{"compound": "Co3In", "space_group": "Pm-3m", "method": "DFT (r2SCAN)", "largest atom-resolved magnetic moment [μB]": 1.72, "saturation magnetisation μ_0M_s [T]": 1.06, "magnitude of the spin polarisation P at the Fermi energy [%]": 17, "FM stabilisation energy against the most favourable competing order [meV per magnetic atom]": 72}
{"compound": "SrCoSb2S5", "space_group": "P21/m", "method": "DFT (r2SCAN)", "density [g/cm³]": 4.10, "energy above the lowest-energy combination of other phases [meV per atom]": 92, "E_coh per atom [eV/atom]": 3.70}